n = 3 Ruddlesden–Popper Sr$_4$Ti$_3$O$_{10}$, Br$_\text{O}$ (site 1 of 4), x_Br = 5% | GGA-PBEsol (remark: doubtful: the moment doesn't fit the electron count, so bands are partly filled on this k-mesh) | net spin magnetic moment per cell 0.721 μB | maximum local spin moment 0.100 μB
Ga2Si2O7 (space group C2/m), Zn substituting for Ga, 1 in 8 | r2SCAN+rVV10 | net spin magnetic moment per cell 1 μB | maximum local spin moment 0.090 μB
trigonal TlMnSbI$_6$ (space group No. 149), Li$_\text{i}$ (q = 0), calculated in a cell of 27 atoms | optB88-vdW | net spin magnetic moment per cell 14 μB | maximum local spin moment 4.510 μB
tetragonal Cs$_2$MgMnCl$_6$ (space group No. 139), Te$_\text{Cl}$, site fraction 1/18 | mBEEF (remark: doubtful: the run may have ended in a false, metastable or unconverged electronic or spin state) | net spin magnetic moment per cell 16 μB
BaNiO3 (space group P63mc), Au replacing Ni, substitution level 1/6 | optB86b-vdW | net spin magnetic moment per cell 1 μB | maximum local spin moment 0.321 μB
ADP (H$_6$PNO$_4$) (space group No. 122), Si$_\text{P}$, site fraction 1/4 | PBEsol+D3(BJ) | net spin magnetic moment per cell 1 μB
hexagonal WSSe (space group No. 187), Bi$_\text{Se}$, x_Bi = 12.5% | rev-vdW-DF2 (remark: doubtful: the moment doesn't fit the electron count, so bands are partly filled on this k-mesh) | net spin magnetic moment per cell 0.744 μB | maximum local spin moment 0.106 μB
CaTi2O4-type magnesium aluminate, C$_\text{O}$ (next to 3 Al), x_C = 6.25% | r²SCAN | net spin magnetic moment per cell 2 μB
orthorhombic Al$_4$CO$_4$ (aluminum tetraoxycarbide) (space group No. 36), Cl$_\text{C}$, site fraction 1/4 | TM | net spin magnetic moment per cell 0.999 μB | maximum local spin moment 0.088 μB
orthorhombic CaCu$_3$O$_4$ (space group No. 65), Y$_\text{Ca}$, site fraction 1/4 | r²SCAN (remark: doubtful: the moment doesn't fit the electron count, so bands are partly filled on this k-mesh) | net spin magnetic moment per cell 3.868 μB | maximum local spin moment 0.536 μB
monoclinic KGaH (space group No. 12), Ba$_\text{K}$, site fraction 1/24 | r2SCAN+D4 (remark: doubtful) | net spin magnetic moment per cell 0.001 μB | maximum local spin moment 0.000 μB
orthorhombic AsOF (space group No. 33), V$_\text{F}$ (q = 0), calculated in a cell of 24 atoms | rVV10 (remark: doubtful: it relaxed to a cell whose proportions differ from the given one's by over 8%) | net spin magnetic moment per cell 1 μB | maximum local spin moment 0.203 μB
rhombohedral CdNiC$_2$O$_6$ (space group No. 148), Li$_\text{Ni}$, site fraction 1/7 | GAM | net spin magnetic moment per cell 13 μB | maximum local spin moment 1.628 μB
monoclinic YGaI$_4$ (space group No. 12), V$_\text{I}$ (q = 0) (next to 2 Ga and 1 Y), calculated in a cell of 36 atoms | HSE (remark: doubtful) | net spin magnetic moment per cell 1 μB
cubic K$_2$LaO$_6$I (space group No. 225), N$_\text{O}$, x_N = 4.17% | PBEsol+SOC | net spin magnetic moment per cell 0.998 μB | maximum local spin moment 0.475 μB | magnitude of the largest atomic orbital magnetic moment 0.102 μB
Ti3Ni4Si4 (space group C2/m), Mn substituting for Ti (6-fold site), 1 in 9 | GGA-PBEsol (remark: doubtful: the moment doesn't fit the electron count, so bands are partly filled on this k-mesh) | net spin magnetic moment per cell 3.218 μB | maximum local spin moment 3.063 μB
triclinic Rb$_2$As$_2$SSe$_3$ (space group No. 1), Pb$_\text{As}$ (site 1 of 2), site fraction 1/8 | GGA-PBEsol | net spin magnetic moment per cell 1 μB | maximum local spin moment 0.181 μB
monoclinic InGa$_4$Al$_3$As$_8$ (space group No. 6), Fe$_\text{Ga}$ (site 4 of 4), site fraction 1/16 | r²SCAN | net spin magnetic moment per cell 5 μB | maximum local spin moment 3.627 μB
orthorhombic Mg$_3$V$_2$O$_8$ (magnesium orthovanadate) (space group No. 64), As$_\text{Mg}$ (site 1 of 2), site fraction 1/6 | v2-sregTM | net spin magnetic moment per cell 1 μB | maximum local spin moment 0.453 μB
pyrite-type PdN2 (space group Pa-3), Cr substituting for Pd, 1 in 16 | r2SCAN+rVV10 (remark: doubtful: the moment doesn't fit the electron count, so bands are partly filled on this k-mesh) | net spin magnetic moment per cell 3.407 μB | maximum local spin moment 2.745 μB
orthorhombic GaTaO$_4$ (gallium tantalate) (space group No. 30), Ga$_\text{Ta}$ (q = 0), calculated in a cell of 24 atoms | r2SCAN+rVV10 | net spin magnetic moment per cell 2 μB | maximum local spin moment 0.706 μB
orthorhombic Rb$_2$ZnGe (space group No. 63), Rb$_\text{i}$ (q = 0), calculated in a cell of 32 atoms | GGA-PBEsol (remark: doubtful) | net spin magnetic moment per cell 0.228 μB | maximum local spin moment 0.005 μB
SrWO4 (space group C2/c), Zr substituting for Sr, 1 in 4 | vdW-DF-cx (remark: doubtful: the moment doesn't fit the electron count, so bands are partly filled on this k-mesh) | net spin magnetic moment per cell 0.903 μB | maximum local spin moment 0.552 μB
scheelite-type calcium tungstate, Mn$_\text{Ca}$, x_Mn = 25% | r2SCAN+rVV10 | net spin magnetic moment per cell 5 μB | maximum local spin moment 4.583 μB
Rb2PbO3 (space group Pnma), In substituting for Pb, 1 in 4 | r²SCAN | net spin magnetic moment per cell 1 μB | maximum local spin moment 0.824 μB
In$_6$Ga$_2$TeSe$_7$, V$_\text{In}$ (q = 0) (site 3 of 6) in a sheet, calculated in a cell of 32 atoms | r2SCAN+D3(BJ) (remark: doubtful) | net spin magnetic moment per cell 0.334 μB | maximum local spin moment 0.068 μB
monoclinic Mg$_3$Y$_2$Si$_3$N$_8$ (space group No. 6), Al$_\text{Si}$ (site 2 of 2), site fraction 1/6 | LDA | net spin magnetic moment per cell 0.996 μB | maximum local spin moment 0.346 μB
AgMnInTe3 (space group P1), neutral Ag-on-Mn antisite, 36-atom cell | r²SCAN (remark: doubtful: the moment doesn't fit the electron count, so bands are partly filled on this k-mesh) | net spin magnetic moment per cell 4.334 μB | maximum local spin moment 4.468 μB
hexagonal WO$_3$ (tungsten trioxide) (space group No. 185), N$_\text{O}$ (next to 1 W), site fraction 1/18 | MS-PBEl | net spin magnetic moment per cell 1 μB | maximum local spin moment 0.515 μB
columbite-type tin dioxide, Au$_\text{Sn}$, x_Au = 12.5% | AM05 (remark: doubtful) | net spin magnetic moment per cell 0.300 μB | maximum local spin moment 0.095 μB
Cr9Li2Si16 (space group C2), middle pair | GAM (remark: doubtful: the moment doesn't fit the electron count, so bands are partly filled on this k-mesh) | net spin magnetic moment per cell 5.697 μB | maximum local spin moment 0.761 μB
rhombohedral InGaPAs (space group No. 160), V$_\text{As}$ (q = 0) (site 2 of 4), calculated in a cell of 48 atoms | TM (remark: doubtful: the moment doesn't fit the electron count, so bands are partly filled on this k-mesh) | net spin magnetic moment per cell 0.750 μB | maximum local spin moment 0.083 μB